| Formula | Space group | Case | Theory | Remark | Result |
|---|---|---|---|---|---|
| MnGa2SbO8 | Cmmm | neutral Ga vacancy, 24-atom cell | BEEF-vdW | - | density of states within about 0.4 eV of the Fermi level 0.469 states/eV per atom; spin polarisation near the Fermi level 57.34 %; net spin moment of the cell 1.121 μB; largest spin moment on one atom 1.656 μB |
| Co₈MoNb₂Ta | #115 | - | r2SCAN | - | density of states within about 0.4 eV of the Fermi level 1.466 states/eV per atom |
| IrCa₃Ba | #166 | Cs-for-Ba substitution (Cs_Ba), sublattice concentration 1/7 | optPBE-vdW | doubtful: it includes the strain energy of another functional's geometry | substitution energy 0.52 eV |
| CoAgK₂H₆ | #164 | neutral K vacancy (V_K), 30-atom supercell | PBEsol | - | net spin moment of the cell 1 μB; largest spin moment on one atom 0.290 μB |
| (100)-oriented Ga₂CuAsTe₂ surface | #119 | d_slab = 8.3 Å | WC | doubtful: the gap is so narrow that the bands may be crossed or inverted | calculated smallest direct gap 0.038 eV |
| Cd2Hg4S3Se3 | Cm | As substituting for Se (site 1 of 3), 16.7% As | HSE06 | - | calculated gap between filled and empty levels 0.000 eV |
| (010)-oriented MoNaO₃F surface | #11 | d_slab = 7.4 Å | PBEsol | - | electron affinity 4.90 eV |
| (010)-oriented NiIrY₂ surface | #11 | d_slab = 8.1 Å | PBEsol | - | surface energy 1.56 J/m² |
| NiPd₃ | #139 | - | PET-OMat-S (machine-learned potential) | - | elastic constant C44 78.09 GPa; Poisson's ratio (Hill average) 0.363; longitudinal speed of sound in a polycrystal 4.486 km/s; transverse speed of sound in a polycrystal 2.078 km/s; elastic Debye temperature 287.2 K |
| Ta2W3Si10 | C2/m | (001) surface, 10.2 Å film | LDA | doubtful: it includes the strain energy of another functional's geometry | surface energy 2.45 J/m² |
| PtPd2Ge4 | R-3m | - | r2SCAN | - | lattice constant a 3.948 Å; lattice constant c 27.25 Å; density 9.462 g/cm³; mean distance to the nearest neighbour 2.543 Å; shortest distance between two atoms 2.509 Å |
| Ti₃Zr₂C₅ | #166 | neutral Zr vacancy (V_Zr), vs. pure elements, 40 atoms/cell | r2SCAN | - | defect formation energy 9.32 eV |
| InSn2Se4 | I-42d | neutral In vacancy, 28-atom cell | PBEsol | - | density of states within about 0.4 eV of the Fermi level 0.364 states/eV per atom |
| BiMn₂Te | #187 | neutral Bi on the Mn site (Bi_Mn), 32-atom supercell | PBEsol+DMFT | - | largest lasting moment of a d shell in the paramagnet 3.521 μB; largest instantaneous moment of a d shell 3.656 μB |
| AlNiZr | #189 | Sc-for-Zr substitution (Sc_Zr), sublattice concentration 1/9 | r2SCAN | - | substitution energy 0.00 eV |
| (100)-oriented AlB₂P₂As surface | #119 | d_slab = 6.9 Å | SCAN | - | work function 4.95 eV |
| CdCu₂SiTe₄ | #39 | - | PBEsol | - | volume 27.5 Å³ per atom |
| RuCu2Al3 | P4/mmm | neutral C interstitial, 24-atom cell | HSE06 | - | density of states within about 0.4 eV of the Fermi level 0.146 states/eV per atom |
| PbRbSbCl₆ | #149 | neutral H at an interstitial site (Hᵢ), 27-atom supercell | PBEsol+D3(BJ) | - | calculated widest gap near the Fermi level 1.443 eV; calculated gap between filled and empty levels 0.724 eV |
| Cd₂Pb₅Se₂Te₅ | #8 | As-for-Te substitution (As_Te) (site 4 of 5), sublattice concentration 1/15 | HSE06 | doubtful: the cells may differ in a second way, such as a distortion that only some of them made, so their differences needn't come from the stated change | calculated widest gap near the Fermi level 0.774 eV |
| PdRh₅Se₈ | #119 | neutral Se on the Rh site (Se_Rh) (6-fold site), vs. pure elements, 28 atoms/cell | PET-OMAD-S (machine-learned potential) | - | defect formation energy 1.31 eV |
| PdV2S2Se4 | C2/m | neutral V vacancy, 27-atom cell, from the pure elements | rVV10 | - | defect formation energy 3.92 eV |
| NiPt₂PdGe₂ | #156 | Au-for-Pt substitution (Au_Pt) (next to 4 Ge, 3 Pd and 3 Pt), sublattice concentration 1/12 | PBEsol | - | density of states within about 0.4 eV of the Fermi level 0.357 states/eV per atom |
| In₂Bi₃Au₃ | #47 | - | HSE06 | - | density of states within about 0.4 eV of the Fermi level 0.403 states/eV per atom |
| perovskite SnCaO₃ | - | - | HSE06 | - | calculated smallest direct gap 4.324 eV |
| (010)-oriented Mg₃S₂Se surface | #71 | d_slab = 13.2 Å | HSE06 | - | mean distance to the nearest neighbour 2.584 Å; distance between the film's outermost nuclei 10.91 Å; shortest distance between two atoms 2.513 Å |
| Ca2Pt2GaSn3 | Cm | neutral Ga vacancy, 32-atom cell | r2SCAN | - | mean outward shift of the defect site's first shell of neighbours 0.181 Å; largest shift of a host atom 0.205 Å |
| Sc2Ag2SnS6 | C2/m | (010) surface, 16.7 Å film | HSEsol | doubtful: it includes the strain energy of another functional's geometry | surface energy 0.85 J/m² |
| WMo2Se3Te3 | Cm | - | rev-vdW-DF2 | - | volume 23.1 Å³ per atom |
| CuNiCo₄ | #174 | neutral Cu vacancy (V_Cu), 36-atom supercell | r2SCAN | doubtful | net spin moment of the cell 49.09 μB |
| Mg2La3In4 | C2/m | (010) surface, 5.0 Å film | r2SCAN | - | density of states within about 0.2 eV of the Fermi level 0.961 states/eV per atom |
| Bi₃Se₄ | #166 | Ca-for-Bi substitution (Ca_Bi) (site 2 of 2), sublattice concentration 1/12 | r2SCAN+D3(BJ) | - | density of states within about 0.4 eV of the Fermi level 0.302 states/eV per atom |